Calculated properties

Q: What does r2SCANh give for Cu8Cd7PdAl8S24 in Cm, no. 8?
A: The computed electronic band gap E_g with SOC included is 0.30 eV, the mass density is 4.06 g/cm3 and the signed distance to the hull of all other phases (positive above) is 57 meV atom⁻¹.